r²SCAN+rVV10 predicts that the (111) RbAlO2 surface in Fd-3m has a semilocal electron affinity of 0.57 eV and a semilocal ionisation energy of 4.81 eV.

r²SCAN+rVV10 gives the (100) NaAsF6 surface in Fm-3m a semilocal electron affinity of 3.75 eV and a semilocal ionisation energy of 10.24 eV.

r²SCAN+rVV10 gives the (110) surface of zinc-blende BePo in F-43m a semilocal electron affinity of 2.97 eV and a semilocal ionisation energy of 4.85 eV.

r²SCAN+rVV10 predicts that the (010) LiGeON surface in Pca2_1 has a semilocal electron affinity of 2.10 eV and a semilocal ionisation energy of 6.18 eV.

r²SCAN gives the (100) surface of Mg(IO3)2 in P21 (remark: a learned potential puts a cut that couldn't be used 0.09 J/m² lower) a semilocal electron affinity of 3.65 eV and a semilocal ionisation energy of 7.82 eV.

r²SCAN+rVV10 gives the (201) Sr3CdO4 surface in Cmmm a semilocal electron affinity of 1.48 eV and a semilocal ionisation energy of 4.20 eV.

r²SCAN+rVV10 gives the (110) Lu2Sn2O7 surface in Fd-3m (remark: a learned potential puts a cut that couldn't be used 0.45 J/m² lower) a semilocal electron affinity of 2.75 eV and a semilocal ionisation energy of 6.21 eV.

r²SCAN+rVV10 predicts that the (100) Sc4C3 surface in I-43d has a semilocal electron affinity of 2.63 eV and a semilocal ionisation energy of 3.06 eV.

r²SCAN gives the (01-12) MgCN2 surface in R-3m a semilocal electron affinity of 1.28 eV and a semilocal ionisation energy of 5.64 eV.

r²SCAN+rVV10 gives the (0001) AlS surface in P6_3/mmc a semilocal electron affinity of 4.31 eV and a semilocal ionisation energy of 5.87 eV.

r²SCAN+rVV10 gives the (110) YMoN3 surface in C2/c (remark: about 0.5 eV more on a face of like energy) a semilocal electron affinity of 3.53 eV and a semilocal ionisation energy of 5.87 eV.

r²SCAN gives a (11-1) slab of LaYO2(O2) in Cm a semilocal electron affinity of 1.26 eV and a semilocal ionisation energy of 5.46 eV.

r²SCAN+rVV10 predicts that the (110) surface of AgBiMo2O8 in C2/m has a semilocal electron affinity of 4.33 eV and a semilocal ionisation energy of 6.57 eV.

r²SCAN+rVV10 gives the (010) PbMgF4 surface in Cmc2_1 a semilocal electron affinity of 2.73 eV and a semilocal ionisation energy of 8.16 eV.

r²SCAN predicts that the (011) Ge(SeO3)2 surface in P2_1/c has a semilocal electron affinity of 3.27 eV and a semilocal ionisation energy of 7.96 eV.

r²SCAN+rVV10 predicts that the (10-10) wurtzite LiBr surface in P6_3mc has a semilocal electron affinity of 1.69 eV and a semilocal ionisation energy of 7.43 eV.

r²SCAN+rVV10 gives the (100) cubic Cs3AlF6 surface in Fm-3m (remark: about 1.5 eV more on a face of like energy) a semilocal electron affinity of -1.17 eV and a semilocal ionisation energy of 6.30 eV.

r²SCAN+rVV10 predicts that the (10-11) BaCa2I6 surface in P-31m has a semilocal electron affinity of 2.51 eV and a semilocal ionisation energy of 6.73 eV.

r²SCAN+rVV10 gives the (010) HgZn2Se3 surface in Cc a semilocal electron affinity of 4.99 eV and a semilocal ionisation energy of 5.85 eV.

r²SCAN+rVV10 gives the (110) AgAlTe2 surface in I-42d a semilocal electron affinity of 3.45 eV and a semilocal ionisation energy of 5.36 eV.

r²SCAN predicts that the (10-10) stillwellite-type BaBPO5 surface has a semilocal electron affinity of 0.77 eV and a semilocal ionisation energy of 7.17 eV.

r²SCAN+rVV10 gives the (010) surface of LiAlSe2 in Pna21 a semilocal electron affinity of 2.78 eV and a semilocal ionisation energy of 6.58 eV.

r²SCAN gives the (111) surface of Hf7TiO16 in P-1 a semilocal electron affinity of 3.83 eV and a semilocal ionisation energy of 7.22 eV.

r²SCAN+rVV10 predicts that the (11-1) Rb2GeS3 surface in C2/m (remark: about 0.7 eV more on a face of like energy) has a semilocal electron affinity of 2.15 eV and a semilocal ionisation energy of 4.81 eV.